BaMnN$_{3}$ [Cmcm] was studied in MACE-MPA-0 (machine-learned potential) (remark: without LO-TO splitting), where its ω$_{max}$(Γ) equals 1244 cm⁻¹. Within HSE06, IrRh$_{2}$ [I4$_{1}$/amd] is found to have an electronic density of states near the Fermi level (within about 0.4 eV) of 0.899 states/eV per atom.